DFT results

Task: estimate the r²SCAN+rVV10 result for Rb₇Th₂P₆Se₂₁ in P1̄.
Answer: mean Bader atomic volume of rubidium 29.2 Å3, mean Bader atomic volume of thorium 22.0 Å3, mean Bader atomic volume of phosphorus 14.7 Å3 and mean Bader atomic volume of selenium 36.0 Å3

Task: estimate the r2SCAN result for CaLa₄Co in P2₁/m.
Answer: mean Bader atomic volume of calcium 25.6 Å3, mean Bader atomic volume of lanthanum 39.4 Å3 and mean Bader atomic volume of cobalt 24.5 Å3

Task: estimate the r2SCAN result for Y3Cu2Al4 in C2/m.
Answer: mean Bader atomic volume of yttrium 16.4 Å3, mean Bader atomic volume of copper 24.6 Å3 and mean Bader atomic volume of aluminum 20.9 Å3

Task: estimate the r2SCAN result for FeCuAl₂ in P4/mmm.
Answer: mean Bader atomic volume of iron 19.1 Å3, mean Bader atomic volume of copper 17.1 Å3 and mean Bader atomic volume of aluminum 6.7 Å3